DFT results

## KCuSc$_2$Te$_4$ [Cmcm, no. 63]
hybrid DFT (HSE06) results
net magnetization: 0.00 μB/atom